Computed values

HfTiSe4 (P-3m1), Cl substituting for Se (next to 3 Hf), 6.25% Cl by r2SCAN+D3(BJ) → density of states within about 0.4 eV of the Fermi level 0.343 states/eV per atom